Compound  Symmetry  System  experimental value  Theory  Remark  Result
first intermediate in the aqueous cleavage of the Si-N bond of Si(OH)3-NHSiH3 (a cluster model of silicon nitride) by F⁻  -  1 further explicit water, etchant at 1 mol/L, associative path; at this point: adduct  -  ωB97M-V/SMD//B3LYP-D4  -  Si-N WBO (bond to leaving group) 0.72; charge of the central Si in Knizia's intrinsic atomic orbital scheme 1.86 e; IAO charge on the leaving N -1.19 e; bond order (Wiberg) of the new Si–F linkage 0.42
reaction TaH2Cp2* → TaHCp2* + H* on Si-terminated TaSi2(10-12)  -  -  -  harmonic transition-state theory on rev-vdW-DF2  this method missed its lab check on barriers; the barrier may be too low, as DFT didn't follow the whole path; the barrier may be far too high, as the path may not begin at the reactant's lowest pose  log10(k_f/s⁻¹) at 200 °C 4.8; log10(k_f/s⁻¹) at 300 °C 6.3; log10(k_f/s⁻¹) at 400 °C 7.4; base-10 logarithm of the per-site reverse rate constant in s⁻¹ at 300 °C and unit coverages 6.6
amorphous InGaZnO4 of low density (5.53 g/cm³)  -  In atom (neighbours O at 2.06, 2.07, 2.10, 2.16 and 2.21 Å; nearest metal Ga at 2.99 Å; 2.66 Å from the defect) at an O vacancy (charge +1; the missing O was bonded to 2 In, 1 Ga and 1 Zn; nearest metals Zn at 1.7 Å, Ga at 1.9 Å, In at 2.3 Å, In at 2.7 Å and Zn at 3.8 Å)  -  r2SCAN  a learned potential made the glass; this form is never the stable one in HSE06  s-orbital spin population in the atom's PAW sphere -0.002 electrons; p-projected spin density integrated over the atomic PAW sphere -0.002 electrons; net spin of d character in the atom's projector augmented-wave sphere 0.004 electrons
Si in place of one Rh atom 0.8 Å below the Si-terminated MnP-type RhSi(011) surface  -  indexed with b < a < c  -  RPBE on rescaled rev-vdW-DF2 geometries  the same calculation in rev-vdW-DF2 missed its lab check on pure metals; metastable, as a structure with a displaced host atom lies lower; reference state: a whole plane shifted sideways, so it may depend on the slab's size  energy change on moving the impurity to this site from an equivalent site 3.3 Å below the surface -0.40 eV
(101) face of alpha-cristobalite SiO2 carrying 4.9 hydroxyls per square nanometre as single silanols  -  surface O atom (bonded to H and Si, and to In of the adsorbate; level with the adsorbate-free surface's top heavy atom) beside the adsorbed product of the step O-InMe2* + H2O → O-InMe(OH)* + CH4 (earlier: InMe3 binds at O-H and loses Me as CH4), at a coverage of 0.61/nm²  -  r2SCAN+rVV10  the product may have lower forms  length of the O–H bond 0.97 Å; length of the O–Si bond 1.67 Å; surface–adsorbate O–In bond length 2.34 Å
monoclinic hafnia  -  carbon replacing oxygen adjacent to nitrogen replacing oxygen, charge 0, spin 1/2, on the O site with 4 Hf at a mean 2.20 Å and the O site with 3 Hf at a mean 2.08 Å, about C1 symmetry, nucleus: Hf with 6 O at 2.07 to 2.19 Å and 1 N at 2.35 Å, 2.99 Å from the atom with the most spin  -  PBEsol on HSE06 geometries  this charge is never the stable one; the isotropic part lacks core polarization  isotropic component of the ¹⁷⁷Hf hyperfine tensor 41.6 MHz; dipolar ¹⁷⁷Hf hyperfine coupling constant T (A∥ = a_iso + 2T) 3.67 MHz
removal of one chlorine atom from an isolated SeO2Cl2 molecule to leave SeO2Cl  -  -  -  r2SCAN-D4//ωB97X-D3(BJ)  not checked against measurements  dissociation energy at 0 K 1.93 eV
the second intermediate in the aqueous cleavage of the Si-N bond of Si(NH2)(OH)2-NHSiH3 (a cluster model of silicon nitride) by HF with H3O⁺  -  3 further explicit waters, etchant at 1 mol/L, its parts already together, associative path; at this point: adduct  -  ωB97M-V/SMD//B3LYP-D4  -  Si-N WBO (bond to leaving group) 0.47; charge of the central Si in Knizia's intrinsic atomic orbital scheme 1.89 e; IAO charge on the leaving N -0.94 e; bond order (Wiberg) of the new Si–F linkage 0.59
fluorinated wurtzite ZnO(0001), with 5.6 bridging F per nm²  -  band of the symmetric Zn-F stretch of F bonded to three Zn (mixed with the motion of the slab's own bonds; 6 modes per cell), 1.1 nm² cell  -  PBEsol  not checked against measurements; the slab has an unscreened polarization field; less sure, as it couples to atoms that were held  I_IR per cell (E ⊥ surface) 82 km/mol
nickel monosilicide (NiSi)  Pnma, no. 62  boron atoms randomly occupying silicon lattice sites, c = 12.0/100 per lattice site, or 24% relative to Si sites only, static ions, directional average  -  PBEsol + Kubo-Greenwood  not checked against measurements; the extrapolation to zero broadening is over 20% unsure; a cell changed shape, which a film might not allow  residual electrical resistivity 26.3 μΩ·cm; residual electrical resistivity normalized by defect concentration 2.2 μΩ cm per % of sites
V_O near the SiO2/Si0.75Ge0.25(001) interface, Si0.75Ge0.25 strained to Si  -  0.1 Å into the amorphous SiO2 from interface 1, total charge 0, reaction: Si-Si + H2O → Si-OH + H-Si  -  RPBE + transition-state theory with a kT/h prefactor  one path at one site in one model; not checked against measurements  log10 of the forward rate constant (s⁻¹) from the ZPE-corrected barrier at 125 °C -4.6; log10 of the forward rate constant (s⁻¹) from the ZPE-corrected barrier at 400 °C 2.8; log10 of the reverse-reaction rate per second with zero-point vibrational energy correction, 125 °C -16.7; log10 of the reverse-reaction rate per second with zero-point vibrational energy correction, 400 °C -4.3
amorphous In-Ga-Zn oxide (In:Ga:Zn = 1:2:1)  -  O atom (bonded to 1 In, 1 Ga and 1 Zn; 2.81 Å from the defect) at an O vacancy holding one H (charge -1; as H on metal; the missing O was bonded to 1 In, 2 Ga and 1 Zn; nearest metals Zn at 1.8 Å, In at 2.2 Å, Ga at 2.4 Å, Ga at 3.1 Å and Zn at 3.4 Å)  -  r2SCAN  not checked against measurements; a learned potential made the glass; it may ionize in a larger cell; metals trap two of the electrons, and in HSE06 such forms are almost never as stable as charge +1; without the cell's charged background, about 0.2 eV higher per unit of positive charge; with the core hole its sign may differ  initial-state contribution to the O 1s binding energy shift from the average over O atoms in the defect-free film -0.05 eV; O 1s binding energy shift without final-state effects, relative to the same atom in the absence of the defect 0.25 eV
In-Ga-O in the amorphous phase (In:Ga at. ratio 1:5)  -  Ga atom (bonded to 4 O; 2.46 Å from the defect) at interstitial H (charge +1; as a hydroxyl; nearest metals Ga at 2.5 Å, Ga at 2.5 Å, Ga at 2.7 Å, Ga at 2.8 Å and Ga at 3.1 Å)  -  r2SCAN  not checked against measurements; a learned potential made the glass; without the cell's charged background, about 0.2 eV higher per unit of positive charge; with the core hole its sign may differ  initial-state contribution to the Ga 1s binding energy shift from the average over Ga atoms in the defect-free film 0.13 eV; Ga 1s binding energy shift without final-state effects, relative to the same atom in the absence of the defect 0.27 eV
HfZrO4  Pc  F on O's site, polar orthorhombic phase, Hf and Zr in alternate (001) planes, charge +1, on the O site with 2 Hf at 2.04 to 2.13 Å and 1 Zr at 2.17 Å, atom: Zr with 6 O at 2.03 to 2.25 Å and 1 F at 2.32 Å, 2.3 Å from the defect  -  PBEsol ΔSCF on r2SCAN geometries  such values missed their lab check, which had only other elements  Zr 3d BE shift vs. pristine crystal 0.27 eV
reaction W(CO)4(OH2)(g) → W(CO)3(OH2)(g) + CO(g)  -  -  -  r2SCAN-D4//ωB97X-D3(BJ)  not checked against measurements  dissociation energy at 0 K 2.09 eV
β-silicon nitride  -  missing nitrogen atom adjacent to interstitial hydrogen, charge -1, spin 1/2, on the N site with 3 Si at a mean 1.74 Å, about C1 symmetry, nucleus: Si with 1 H at 1.58 Å and 3 N at 1.74 to 1.77 Å, with the most spin  -  HSE06  this charge is never the stable one; the isotropic part lacks core polarization  isotropic part of the ²⁹Si hyperfine tensor -525 MHz; anisotropic HF interaction constant b for ²⁹Si (defined by A∥ = a + 2b) -32.1 MHz
the reaction SiI2CH2CHCH2* → CH2CHCH2* + SiI2* on Co/Si-terminated CoSi(100)  -  -  -  harmonic transition-state theory on r2SCAN+rVV10//rev-vdW-DF2  the same calculation in rev-vdW-DF2 missed its lab check on barriers; close to its periodic image, so may depend on the cell's size; the slab's lower magnetic state isn't used  base-10 logarithm of the per-site reverse rate constant in s⁻¹ at 300 °C and unit coverages 2.4
dissociative electron attachment to gas-phase ZrO(OH) producing ZrO⁻ and OH  -  -  -  PBE0-D3(BJ)//ωB97X-D3(BJ)  not checked against measurements  0 K thermochemical limit for the reaction 3.99 eV
gaseous IrI4  -  name: iridium tetraiodide  -  ωB97M-V without VV10//ωB97X-D3(BJ)  -  dipole moment 0.31 D
In-Ga-O in the amorphous phase (In:Ga at. ratio 2:1)  -  O atom (neighbours Ga at 1.88 Å (which has 4 O), Ga at 1.90 Å (4 O), In at 2.13 Å (5 O); 2.63 Å from the defect) at interstitial H (charge -1; as H on metal; nearest metals In at 1.9 Å, Ga at 2.4 Å, In at 2.6 Å, Ga at 2.9 Å and In at 3.0 Å)  -  HSE06 ΔSCF on r2SCAN geometries  not checked against measurements; a learned potential made the glass; usually not the lowest form at this charge; without the cell's charged background, about 0.2 eV higher per unit of positive charge  O 1s BE shift vs. mean O BE of the defect-free film 0.07 eV
H-terminated Si0.5Ge0.5(100)-(2×1) with one H per dimer atom  -  reaction Si-H* + WF6 → Si-WF5* + HF (ligand exchange on a hydrogen-ended surface), 1.22 nm² simulation cell  -  transition-state theory on HSE06-D3(BJ)//r2SCAN+rVV10 with a ωB97M-V cluster correction  not checked against measurements; a higher saddle may lie on the way; one random arrangement of the alloy  base-10 logarithm of the rate constant (s⁻¹) at 300 °C, with the adsorbed state as the initial state -5.0; base-10 logarithm of the rate constant (s⁻¹) at 400 °C, with the adsorbed state as the initial state -2.4
ruthenium (Ru)  P6_3/mmc, no. 194  substitutional lead impurity  -  r2SCAN  -  defect relaxation volume (216-site supercell) 8.8 Å^3; d_min(defect–Ru) 2.74 Å; Bader charge on the Pb point-defect atom 0.33 e
diamond cubic Si  Fd-3m  C on Si's site next to interstitial F, charge +1  -  r2SCAN  such values missed their lab check; one k-point can split like atoms by about 0.3 eV; the frozen core may make Si's shifts 10 to 20% too large  Si 2p E_B(defective) − E_B(pristine) in the initial-state picture for an atom 1.2 Å from the defect centre 2.00 eV; mean initial-state Si 2p binding energy shift of 2 atoms at 2.5 Å from the defect centre, relative to the pristine crystal 0.98 eV; Si 2p E_B(defective) − E_B(pristine) in the initial-state picture for an atom 3.1 Å from the defect centre 1.44 eV; initial-state ΔE_B(Si 2p) w.r.t. perfect crystal (avg. of 2 atoms at r = 3.2 Å from defect center, lower-valued of 2 site types at this r) 0.37 eV; Si 2p BE shift vs. defect-free bulk in the initial-state approximation (single atom 3.2 Å from the defect centre, higher-valued of 2 environments at this distance) 0.83 eV; mean initial-state Si 2p binding energy shift of 2 atoms at 3.4 Å from the defect centre, relative to the pristine crystal 0.41 eV
gaseous BF3(OH2)  -  name: aquatrifluoroboron  -  ωB97X-D3(BJ)  -  Hirshfeld charge q(B) 0.29 e; min. signed Hirshfeld charge on one F atom -0.20 e; maximum Hirshfeld atomic charge q_max(F) -0.19 e; Hirshfeld charge on the aqua ligand 0.30 e
V_O with added N near the a-Al2O3/a-InGaZn4O7 interface  -  at a depth of 2.2 Å in amorphous InGaZn4O7 from interface 1  -  HSE06  one site in one model; a metastable level; the glass itself may hold the carrier; includes a wider rearrangement of the stack; this method missed its lab check  ε(+2/+1) − E_VBM, a-InGaZn4O7 2.05 eV
copper substituting for gallium near the interface of amorphous Al2O3 on amorphous InGaZnO4  -  at a depth of 1.9 Å in amorphous InGaZnO4 from interface 1  -  r2SCAN  one site in one model; one charge is only metastable; the glass itself may hold the carrier; includes a wider rearrangement of the stack; its depth differs with its charge; the same calculation in HSE06 missed its lab check  ε(+1/0) − E_VBM, a-InGaZnO4 -0.35 eV
Ti(cyclo[CCHCHCHCHCH]) adsorbed on Si-terminated C54-TiSi2(111)  -  -  -  rev-vdW-DF2  -  net atoms-in-molecules (AIM) charge of the adsorbate 0.10 e; ΔΦ upon adsorption (1 adsorbate per 1.36 nm²) -0.55 eV; highest harmonic wavenumber of the adsorbate 3120 cm⁻¹
In-Zn-O in the amorphous phase (In:Zn at. ratio 1:1)  -  In atom (neighbours O at 2.04, 2.13, 2.16, 2.25 and 2.33 Å; nearest metal Zn at 3.01 Å; 5.35 Å from the defect) at an O vacancy (charge +1; the missing O was bonded to 2 In and 1 Zn; nearest metals In at 2.0 Å, Zn at 2.1 Å, In at 2.3 Å, In at 3.1 Å and Zn at 3.8 Å)  -  LAK on r2SCAN geometries  a learned potential made the glass; it may ionize in a larger cell; this form is never the stable one in HSE06  s-orbital spin population in the atom's PAW sphere 0.002 electrons; p-projected spin density integrated over the atomic PAW sphere 0.001 electrons; net spin of d character in the atom's projector augmented-wave sphere 0.000 electrons
Hf2Al  I4/mcm, no. 140  -  a = 6.785, c = 5.385 Å (CuAl2 type)  r2SCAN  -  unit-cell parameter a 6.807 Å; unit-cell parameter c 5.240 Å
molybdenum phosphide (MoP)  P-6m2, no. 187  freestanding [10-10]-oriented nanowire, 1.2 nm in diameter,, 44 atoms/cell, cell formula Mo22P22  -  r2SCAN  -  fraction of bulk bonds broken in the ideal cut (bond cutoff 2.94 Å) 20 %; proportion of under-coordinated atoms in the unrelaxed, as-cut geometry 59 %
the reaction Ti(N(CH3)2)3Cp(g) + Al(C2H5)3(g) → TiAl(s) + 7 C2H4(g) + 3 HCN(g) + 7/2 H2(g)  -  -  -  optB88-vdW//rev-vdW-DF2  this method missed its lab check, putting depositions too far uphill  reaction energy from total electronic energies 11.42 eV; ΔG_rxn (200 °C, each gas at 1 bar) 2.14 eV; ΔG_rxn (300 °C, each gas at 1 bar) 0.48 eV; ΔG_rxn (400 °C, each gas at 1 bar) -1.16 eV
180° wall between polar domains on the (10-10) plane of wurtzite Al0.833Zn0.083Hf0.083N  -  IDB* boundary (zigzag), random-alloy model with 216 sites, one configuration only  -  HSE06 on r2SCAN+rVV10 geometries  not checked against measurements  domain-wall energy 205 mJ/m²; mean domain-wall motion barrier (rigid planar wall, one step) 360 mJ/m²